First-principles data

We ran PBEsol on a neutral Al-on-Pt antisite defect in B2 PtAl in No. 221 (32-atom cell) and found that its mean outward shift of the defect site's first shell of neighbours is 0.088 Å and its largest shift of a host atom is 0.185 Å.

When a neutral Li-on-Co antisite in LiSr2CoN2 in P42/mnm (24-atom cell) is calculated with PBE, the mean outward shift of the defect site's first shell of neighbours is 0.075 Å and the largest shift of a host atom is 0.099 Å.

When a neutral Ti vacancy in TiN in I4/mmm (under +3.6% of biaxial strain in the (001) plane, 32-atom cell) is calculated with PBE, the mean outward shift of the defect site's first shell of neighbours is 0.062 Å and the largest shift of a host atom is 0.083 Å.

When a neutral vacancy on the Al sublattice (next to 4 As) in tetragonal Al3PAs2 in No. 119 (30-atom cell) is calculated with r2SCAN, the mean outward shift of the defect site's first shell of neighbours is -0.165 Å and the largest shift of a host atom is 0.185 Å.

We ran r2SCAN on a neutral vacancy on the Zr sublattice in orthorhombic ordered Hf0.5Zr0.5O2 in No. 31 (24-atom cell) and found that its mean outward shift of the defect site's first shell of neighbours is 0.178 Å and its largest shift of a host atom is 0.463 Å.

We ran PBEsol on a neutral C-on-Si antisite (site 7 of 7) in CSi7 in P1 (under -0.75% of biaxial strain in the (001) plane (on the ordered crystal's own axes), 32-atom cell) and found that its mean outward shift of the defect site's first shell of neighbours is -0.319 Å and its largest shift of a host atom is 0.356 Å.

We ran PBEsol on a neutral vacancy on the Se sublattice (site 5 of 5) in rhombohedral ordered Hf0.2Zr0.8Se2 in No. 166 (45-atom cell) and found that its mean outward shift of the defect site's first shell of neighbours is 0.004 Å and its largest shift of a host atom is 0.477 Å.

We ran PBEsol on a neutral vacancy on the Fe sublattice (next to 4 Fe and 4 Ni) in D03 Fe3Ni (32-atom cell) and found that its mean outward shift of the defect site's first shell of neighbours is -0.049 Å and its largest shift of a host atom is 0.062 Å.